Q: What does HSE06 ΔSCF on r2SCAN geometries give for a Na–Hf defect pair (Na<sub>i</sub>–Hf<sub>Si</sub>) in α-quartz SiO<sub>2</sub> (space group P3<sub>2</sub>21, trigonal) (charge +1, atom: O with 1 Si at 1.62 Å, 1 Hf at 1.96 Å and 1 Na at 2.48 Å, 2.0 Å from the defect) (remark: such values missed their lab check)?
A: The E<sub>B</sub>(O 1s) − E<sub>B</sub>(O 1s, perfect crystal) is 0.19 eV.

Q: What does HSE06 ΔSCF on r2SCAN geometries give for an O atom (neighbours In at 2.10 Å (which has 4 O), In at 2.11 Å (5 O), In at 2.17 Å (5 O); 1.89 Å from the defect) at an O vacancy (charge +2; the missing O was bonded to 2 In and 1 Zn; nearest metals In at 2.4 Å, Zn at 2.6 Å, In at 2.8 Å, In at 3.0 Å and In at 3.1 Å) in amorphous indium zinc oxide with an atomic In:Zn ratio of 2:1 (remark: not checked against measurements; a learned potential made the glass; without the cell's charged background, about 0.2 eV higher per unit of positive charge)?
A: The ΔBE(O 1s) relative to the O mean in the defect-free film is 0.46 eV.

Task: estimate the PBEsol ΔSCF on HSE06 geometries result for an added O atom (bonded to 2 Si at 1.66 to 1.98 Å and 1 Al at 1.91 Å; 0.4 Å into the amorphous SiO2 from the interface) at interstitial O (charge -2; 0.4 Å into the amorphous SiO2 from the interface) in a stack of Al<sub>2</sub>O<sub>3</sub> on SiO<sub>2</sub> (both amorphous) (remark: atoms' shifts narrowly missed their lab check; one small model of the interface; includes a wider rearrangement of the stack; atoms move off their sites; a lower structure may be missing; includes this model's interface dipole; not converged with the cell's size).
Answer: O 1s binding energy shift relative to the average inside the defect-free amorphous Al<sub>2</sub>O<sub>3</sub> -0.77 eV and initial-state term of the O 1s XPS chemical shift, measured from the mean peak position within the amorphous Al<sub>2</sub>O<sub>3</sub> layer of the model without the defect -0.83 eV

Task: estimate the HSE06 ΔSCF result for an O atom (bonded to 1 S at 1.64 Å and 2 Hf at 2.10 to 2.29 Å; bonded to the added S; 1.7 Å into the amorphous HfO2 from the interface) at an O vacancy with added S (charge +2; 2.6 Å into the amorphous HfO2 from the interface) in a stack of HfO<sub>2</sub> on In<sub>2</sub>O<sub>3</sub> (both amorphous) (remark: atoms' shifts narrowly missed their lab check; one small model of the interface; includes a wider rearrangement of the stack).
Answer: O 1s core-level shift relative to the same atom in the defect-free structure 2.45 eV

Task: estimate the HSE06 ΔSCF on r2SCAN+rVV10 geometries result for an O atom (in C10H14IrO4; bonded to C and Ir; O-C 1.28 Å, O-Ir 2.04 Å) of the adsorbed product of the step O-H* + Ir(acac)3 → O-Ir(acac)2* + Hacac on hydroxyl-terminated α-Al<sub>2</sub>O<sub>3</sub>(0001) at a bridging OH coverage of 15.3 nm⁻² (adsorbed at an areal density of 0.73/nm²) (remark: not checked against measurements; the product may have lower forms).
Answer: core-level O 1s binding-energy shift (relative to O bonded to C and Ir in gaseous Ir(acac)3) -1.66 eV

Q: What does HSE06 ΔSCF on r2SCAN geometries give for an O atom (of a hydroxyl; neighbours Zn at 1.93 Å (which has 4 O), Zn at 1.97 Å (4 O); H at 0.982 Å; 0.98 Å from the defect) at interstitial H (charge +1; as a hydroxyl; nearest metals Zn at 2.4 Å, Zn at 2.6 Å, Zn at 2.6 Å, Zn at 2.8 Å and Zn at 2.9 Å) in amorphous indium zinc oxide with an atomic In:Zn ratio of 1:5 (remark: a learned potential made the glass; includes a lasting rearrangement of the glass; without the cell's charged background, about 0.2 eV higher per unit of positive charge)?
A: The ΔBE(O 1s) relative to the O mean in the defect-free film is 0.79 eV.

Q: What does LAK ΔSCF on r2SCAN geometries give for an O atom (of a hydroxyl; neighbours Ga at 1.90 Å (which has 4 O), Zn at 2.00 Å (5 O); H at 1.000 Å; 1.0 Å from the defect) at interstitial H (charge +1; as a hydroxyl; nearest metals Ga at 2.2 Å, Ga at 2.4 Å, Zn at 2.5 Å, In at 3.0 Å and In at 3.0 Å) in amorphous indium gallium zinc oxide with an atomic ratio of In:Ga:Zn = 3:2:1 (remark: a learned potential made the glass; without the cell's charged background, about 0.2 eV higher per unit of positive charge)?
A: The ΔBE(O 1s) relative to the O mean in the defect-free film is 1.56 eV.

Task: estimate the LAK ΔSCF on r2SCAN geometries result for an O atom (of a hydroxyl; neighbours Ga at 1.86 Å (which has 4 O), In at 2.11 Å (6 O); H at 1.023 Å; 1.02 Å from the defect) at interstitial H (charge +1; as a hydroxyl; nearest metals Ga at 2.3 Å, In at 2.6 Å, In at 2.7 Å, In at 2.9 Å and In at 2.9 Å) in amorphous In-Ga-Zn oxide (In:Ga:Zn = 2:3:1) (remark: a learned potential made the glass; without the cell's charged background, about 0.2 eV higher per unit of positive charge).
Answer: ΔBE(O 1s) relative to the O mean in the defect-free film 1.00 eV

Q: What does r2SCAN ΔSCF give for an O atom (neighbours Zn at 1.98 Å (which has 4 O), Zn at 1.99 Å (4 O), Zn at 2.02 Å (4 O), In at 2.15 Å (5 O)) in amorphous In-Zn oxide (In:Zn = 1:2) (defect-free, quenched sample 4) (remark: not checked against measurements; a learned potential made the glass)?
A: The ΔBE(O 1s) relative to the O mean in the defect-free film is 0.47 eV.

Task: estimate the HSE06 ΔSCF result for an O atom (bonded to 3 Hf at 2.09 to 2.34 Å and 1 In at 2.38 Å; 2.5 Å from the defect's centre; 0.5 Å into the amorphous HfO2 from the interface) at an O vacancy (charge +2; 2.0 Å into the amorphous HfO2 from the interface) in a stack of HfO<sub>2</sub> on InGa<sub>3</sub>Zn<sub>2</sub>O<sub>8</sub> (both amorphous) (remark: atoms' shifts narrowly missed their lab check; one small model of the interface).
Answer: O 1s binding energy shift relative to the average inside the defect-free amorphous HfO<sub>2</sub> 1.45 eV

Q: What does LAK ΔSCF on r2SCAN geometries give for an O atom (neighbours Ga at 1.90 Å (which has 4 O), Ga at 1.99 Å (5 O), In at 2.14 Å (6 O), In at 2.60 Å (5 O); 2.51 Å from the defect) at an O vacancy (charge 0; the missing O was bonded to 1 In and 2 Ga; nearest metals Ga at 1.3 Å, In at 1.9 Å, Ga at 2.0 Å, Zn at 3.3 Å and Ga at 3.4 Å) in amorphous indium gallium zinc oxide with an atomic ratio of In:Ga:Zn = 1:4:1 (remark: not checked against measurements; a learned potential made the glass)?
A: The ΔBE(O 1s) relative to the O mean in the defect-free film is -0.06 eV.

Q: What does r2SCAN ΔSCF on r2SCAN+rVV10 geometries give for an O atom (in C3H7AlO; bonded to C and Al, and to Ga of the surface) of the adsorbed product of the step O-H* + O-AlMe(OiPr)* → (O)2Al(OiPr)* + CH4 (earlier: AlMe2(OiPr) monomer binds at O-H and loses Me as CH4) on amorphous InGaZnO<sub>4</sub> surface with OH at an areal density of 6.9 nm⁻² (adsorbed at an areal density of 0.86/nm²) (remark: not checked against measurements; one small patch, and a learned potential made the glass; the surface is metastable, as it has a lower form; the product may have lower forms)?
A: The O 1s core-level shift with respect to O bound to C and Al in gaseous dimethylaluminum isopropoxide is 0.16 eV, the initial-state part of the O 1s shift (relative to O bonded to C and Al in gaseous AlMe2(OiPr)) is 1.36 eV and the final-state (screening) part of the O 1s shift (relative to O bonded to C and Al in gaseous AlMe2(OiPr)) is -1.20 eV.

Q: What does r2SCAN ΔSCF on r2SCAN+rVV10 geometries give for an O atom (in C5H7O2, which has no bond to the surface; bonded to C; accepting 3 H bonds from N; one of 2 alike) of reacted acetylacetone (enol) (split into C5H7O2 (with no bond to the surface) and H (on N)) on β-Si3N4(10-10) with 4.5 NH2 and 4.5 NH per nm² (coverage 0.76 per nm²) (remark: not checked against measurements; other products may be lower)?
A: The O 1s core-electron binding energy (CEBE) shift referenced to O attached to C in an isolated Hacac molecule is -2.33 eV, the initial-state part of the O 1s shift (relative to O bonded to C in gaseous Hacac) is -1.08 eV and the ΔBE_fs(O 1s) relative to O bonded to C in gas-phase Hacac is -1.25 eV.

Q: What does r2SCAN ΔSCF give for the O atom (of those within 4 Å) whose 1s level changes most at an O vacancy (charge +2) in amorphous indium gallium zinc oxide with an atomic ratio of In:Ga:Zn = 3:1:1 (remark: not checked against measurements; a learned potential made the glass; without the cell's charged background, about 0.2 eV higher per unit of positive charge; some sites aren't minima in HSE06; some sites include a lasting rearrangement of the glass)?
A: The O 1s BE shift vs. the defect-free film's O mean (average of the 4 sites with 4 In as bonded neighbors) is 0.47 eV and the mean O 1s core-level binding-energy shift over the 5 sites bonded to 1 In, 1 Ga and 1 Zn (relative to the O mean in the defect-free film) is 0.18 eV.

Q: What does LAK ΔSCF on r2SCAN geometries give for an O atom (of a hydroxyl; neighbours Zn at 1.93 Å (which has 4 O), Zn at 1.94 Å (4 O); H at 0.980 Å; 0.98 Å from the defect) at interstitial H (charge -1; as a hydroxyl; nearest metals Zn at 2.5 Å, Zn at 2.6 Å, Zn at 2.7 Å, In at 2.9 Å and Zn at 3.2 Å) in amorphous indium zinc oxide with an atomic In:Zn ratio of 1:1 (remark: a learned potential made the glass; it may ionize in a larger cell; metals trap two of the electrons, and in HSE06 such forms are almost never as stable as charge +1; without the cell's charged background, about 0.2 eV higher per unit of positive charge)?
A: The ΔBE(O 1s) relative to the O mean in the defect-free film is 1.03 eV.

Task: estimate the HSE06 ΔSCF result for an O atom (bonded to 1 H at 0.99 Å and 2 Si at 1.75 to 1.86 Å; bonded to the added H; 0.9 Å into the amorphous SiO2 from the interface) at interstitial H (charge +1; 1.4 Å into the amorphous SiO2 from the interface) in a stack of SiO<sub>2</sub>/Si(111) interface (remark: atoms' shifts narrowly missed their lab check; one small model of the interface).
Answer: O 1s core-level shift relative to the same atom in the defect-free structure 3.30 eV

Q: What does r2SCAN ΔSCF on r2SCAN+rVV10 geometries give for an O atom (in AlClHO; bonded to H and Al; accepting an H bond from O) of the adsorbed product of the step O-AlMeCl* + H2O → O-AlCl(OH)* + CH4 (earlier: AlMe2Cl monomer binds at O-H and loses Me as CH4) on hydroxylated (0001) surface of hexagonal La<sub>2</sub>O<sub>3</sub> with 10.0 OH groups per nm² (adsorbed at an areal density of 0.83/nm²) (remark: not checked against measurements; one of several forms of this termination; the surface is metastable, as it has a lower form; the product may have lower forms; a little less sure, as it converged slowly)?
A: The oxygen 1s core-electron binding energy shift (ΔCEBE) from O bonded to 2 H in gaseous H<sub>2</sub>O is -4.29 eV and the core-hole screening part of the O 1s CLS relative to O coordinated to 2 H in an isolated H<sub>2</sub>O molecule is -2.33 eV.

Q: What does LAK ΔSCF on r2SCAN geometries give for an O atom (neighbours Zn at 1.95 Å (which has 5 O), Zn at 2.00 Å (4 O), In at 2.11 Å (5 O), In at 2.28 Å (5 O); 3.44 Å from the defect) at an O vacancy holding one H (charge -1; as H on metal; the missing O was bonded to 1 In and 3 Zn; nearest metals Zn at 1.9 Å, Zn at 2.0 Å, Zn at 2.1 Å, In at 2.2 Å and Zn at 3.1 Å) in amorphous indium zinc oxide with an atomic In:Zn ratio of 1:3 (remark: not checked against measurements; a learned potential made the glass; it may ionize in a larger cell; metals trap two of the electrons, and in HSE06 such forms are almost never as stable as charge +1; without the cell's charged background, about 0.2 eV higher per unit of positive charge)?
A: The ΔBE(O 1s) relative to the O mean in the defect-free film is -0.42 eV.

Task: estimate the r2SCAN ΔSCF result for Nb on Zr's site next to a vacancy of O in monoclinic ZrO2 (space group P21/c) (charge +1, on the O site with 3 Zr at 2.05 to 2.16 Å, atom: O with 1 Nb at 1.90 Å and 2 Zr at 2.15 to 2.28 Å, 1.9 Å from the defect) (remark: such values missed their lab check).
Answer: O 1s core-level shift relative to the same site in the perfect crystal 0.73 eV, O 1s core-level binding energy shift relative to the average over O sites in the perfect crystal 0.50 eV, initial-state contribution to the O 1s core-level shift relative to the same site in the perfect crystal 0.93 eV and ΔE<sub>B</sub>(O 1s) due to final-state effects (vs. the same site in the pristine host) -0.20 eV

Task: estimate the HSE06 ΔSCF on r2SCAN geometries result for an O atom (neighbours In at 2.04 Å (which has 5 O), In at 2.07 Å (5 O), In at 2.13 Å (5 O); 3.8 Å from the defect) at an O vacancy with one H 2.2 Å away (charge -1; as H on metal; the missing O was bonded to 1 In, 1 Ga and 2 Zn; the metals nearest to the vacant site are Zn at 1.4 Å, Ga at 1.5 Å, Zn at 2.0 Å, In at 2.4 Å and Zn at 3.4 Å) in amorphous indium gallium zinc oxide with an atomic ratio of In:Ga:Zn = 4:2:3 (remark: not checked against measurements; a learned potential made the glass; it may ionize in a larger cell; metals trap two of the electrons, and in HSE06 such forms are almost never as stable as charge +1; without the cell's charged background, about 0.2 eV higher per unit of positive charge).
Answer: ΔBE(O 1s) relative to the O mean in the defect-free film -0.26 eV

Task: estimate the r2SCAN ΔSCF result for an O atom (neighbours Zn at 2.02 Å (which has 5 O), In at 2.11 Å (5 O), In at 2.19 Å (5 O), In at 2.21 Å (5 O); 2.55 Å from the defect) at an O vacancy holding two H (charge 0; as two H on metals; the missing O was bonded to 4 In; nearest metals In at 2.1 Å, In at 2.2 Å, In at 2.5 Å, In at 2.5 Å and Ga at 3.6 Å) in amorphous In-Ga-Zn oxide (In:Ga:Zn = 3:1:2) (remark: not checked against measurements; a learned potential made the glass).
Answer: ΔBE(O 1s) relative to the O mean in the defect-free film 0.14 eV

Q: What does HSE06 ΔSCF on r2SCAN geometries give for an O atom (of a hydroxyl; neighbours Ga at 2.00 Å (which has 5 O), In at 2.23 Å (6 O), Ga at 2.26 Å (6 O); H at 0.981 Å; 0.98 Å from the defect) at interstitial H (charge +1; as a hydroxyl; nearest metals Ga at 2.4 Å, Ga at 2.6 Å, Ga at 2.7 Å, In at 2.8 Å and In at 2.9 Å) in amorphous indium gallium oxide with an atomic In:Ga ratio of 1:5 (remark: a learned potential made the glass; without the cell's charged background, about 0.2 eV higher per unit of positive charge)?
A: The ΔBE(O 1s) relative to the O mean in the defect-free film is 1.16 eV.

Task: estimate the r2SCAN ΔSCF result for an O atom (of a hydroxyl; neighbours In at 2.24 Å (which has 5 O), In at 2.29 Å (6 O), In at 2.37 Å (6 O); H at 0.982 Å; 0.98 Å from the defect) at interstitial H (charge -1; as a hydroxyl; nearest metals In at 2.4 Å, In at 2.5 Å, In at 2.5 Å, In at 2.9 Å and Ga at 3.2 Å) in amorphous indium gallium oxide with an atomic In:Ga ratio of 2:1 (remark: a learned potential made the glass; it may ionize in a larger cell; metals trap two of the electrons, and in HSE06 such forms are almost never as stable as charge +1; includes a lasting rearrangement of the glass; without the cell's charged background, about 0.2 eV higher per unit of positive charge).
Answer: ΔBE(O 1s) relative to the O mean in the defect-free film 0.59 eV

Task: estimate the r2SCAN ΔSCF result for an O atom (bonded to 1 Al at 1.89 Å, 3 Zr at 2.19 to 2.38 Å and 1 Ti at 2.23 Å; bonded to the added Al; 2.2 Å into the monoclinic ZrO2(010) from the electrode's outer plane) at Al on N's site (2.4 Å into the monoclinic ZrO2(010) from the electrode's outer plane) in a stack of TiN(001)/ZrO<sub>2</sub>(010)/TiN(001) heterostructure with ZrO<sub>2</sub> in the monoclinic phase (remark: atoms' shifts narrowly missed their lab check; one small model of the interface; the stack has a lower, rebuilt form; includes a wider rearrangement of the stack; atoms move off their sites; the stack's own moments are left out).
Answer: O 1s core-level shift relative to the same atom in the defect-free structure 0.55 eV

Task: estimate the r2SCAN ΔSCF result for an O atom (neighbours Ga at 1.83 Å (which has 4 O), Ga at 1.94 Å (5 O), Ga at 1.95 Å (4 O); 2.88 Å from the defect) at interstitial H (charge -1; as H on metal; nearest metals Ga at 1.6 Å, Zn at 2.5 Å, Zn at 3.0 Å, Zn at 3.1 Å and Zn at 3.2 Å) in amorphous Ga-Zn oxide (Ga:Zn = 2:1) (remark: not checked against measurements; a learned potential made the glass; usually not the lowest form at this charge; without the cell's charged background, about 0.2 eV higher per unit of positive charge).
Answer: ΔBE(O 1s) relative to the O mean in the defect-free film -0.48 eV

Q: What does r2SCAN ΔSCF on HSE06 geometries give for an O atom (bonded to 1 W at 1.81 Å, 1 Ga at 1.91 Å and 1 In at 2.34 Å; bonded to the added W; 6.3 Å into the amorphous InGaZnO4 from the other interface) at W on Ga's site with added H (charge +4; 6.8 Å into the amorphous InGaZnO4 from the interface) in a stack of SiO<sub>2</sub> on InGaZnO<sub>4</sub> (both amorphous) (remark: atoms' shifts narrowly missed their lab check; one small model of the interface; includes a wider rearrangement of the stack; an unsure alignment)?
A: The O 1s binding energy shift relative to the average inside the defect-free amorphous InGaZnO<sub>4</sub> is 2.11 eV.

Q: What does LAK ΔSCF on r2SCAN geometries give for a hydroxyl's O at an O vacancy holding two H (charge +2) in amorphous gallium zinc oxide with an atomic Ga:Zn ratio of 1:5 (remark: a learned potential made the glass; without the cell's charged background, about 0.2 eV higher per unit of positive charge; some sites include a lasting rearrangement of the glass)?
A: The average O 1s binding energy shift of 7 sites with respect to the O average in the defect-free film is 1.80 eV, the O 1s chemical shift with respect to the average O 1s binding energy in the defect-free film, lowest of 7 sites is 1.24 eV and the O 1s binding energy minus its mean over O atoms in the defect-free film, highest of 7 sites is 2.27 eV.

Q: What does HSE06 ΔSCF on r2SCAN geometries give for an O atom (neighbours Ga at 1.86 Å (which has 4 O), Zn at 1.89 Å (4 O), Zn at 2.02 Å (4 O); 3.76 Å from the defect) at an O vacancy holding one H (charge -1; as H on metal; the missing O was bonded to 2 In and 1 Ga; nearest metals Ga at 2.0 Å, In at 2.4 Å, In at 2.4 Å, Zn at 3.1 Å and Ga at 3.1 Å) in amorphous indium gallium zinc oxide with an atomic ratio of In:Ga:Zn = 2:1:3 (remark: not checked against measurements; a learned potential made the glass; it may ionize in a larger cell; metals trap two of the electrons, and in HSE06 such forms are almost never as stable as charge +1; includes a lasting rearrangement of the glass; without the cell's charged background, about 0.2 eV higher per unit of positive charge)?
A: The ΔBE(O 1s) relative to the O mean in the defect-free film is -0.13 eV.

Q: What does HSE06 ΔSCF on r2SCAN geometries give for La on Ca's site next to O on F's site in CaF2 (space group Fm-3m) (charge 0, atom: O with 1 La at 2.17 Å, 3 Ca at 2.31 Å and 3 F at 2.81 to 2.82 Å, part of the defect) (remark: such values missed their lab check)?
A: The O 1s core-level shift with respect to O_F in the -1 charge state is 1.42 eV.

Q: What does r2SCAN ΔSCF on HSE06 geometries give for an O atom (bonded to 2 Si at 1.62 to 1.63 Å with an angle of 146°; 4.3 Å from the defect's centre; 3.6 Å into the amorphous SiO2 from the interface) at an O vacancy (charge +2; 6.2 Å into the amorphous SiO2 from the interface) in a stack of (001)-oriented monoclinic HfO<sub>2</sub> on amorphous SiO<sub>2</sub> (remark: atoms' shifts narrowly missed their lab check; one small model of the interface; includes a wider rearrangement of the stack; atoms move off their sites; not converged with the cell's size)?
A: The O 1s core-level shift relative to the same atom in the defect-free structure is 0.70 eV.

Q: What does HSE06 ΔSCF give for an O atom (bonded to 2 Si at 1.66 Å with an angle of 157°; 1.4 Å from the defect's centre; 0.3 Å into the Si0.75Ge0.25 from the Si0.75Ge0.25/SiO2 interface at the channel's upper face) at a Si vacancy (charge -2; 1.7 Å into the Si0.75Ge0.25 from the Si0.75Ge0.25/SiO2 interface at the channel's upper face) in a stack of HfO<sub>2</sub>/SiO<sub>2</sub>/Si<sub>0.75</sub>Ge<sub>0.25</sub>(001) (channel strained to Si) (remark: atoms' shifts narrowly missed their lab check; one small model of the interface; the alloy is an ordered stand-in; atoms move off their sites; includes this model's interface dipole)?
A: The O 1s core-electron binding energy (CEBE) minus its mean inside the amorphous SiO<sub>2</sub> on the channel's top face without the defect is -1.88 eV.

Task: estimate the PBEsol ΔSCF on r2SCAN+rVV10 geometries result for an O atom (bonded to C and Si; one of 2 alike) of intact adsorbed Si(OEt)4 on clean (001)-oriented C54 TiSi<sub>2</sub> surface (adsorbed at an areal density of 0.64/nm²) (remark: not checked against measurements; the thin slab distorts; the surface is metastable, as it has a lower form).
Answer: core-level O 1s binding-energy shift (relative to O bonded to C and Si in gaseous Si(OEt)4, after adding the adsorbate-free surface's work function) -1.73 eV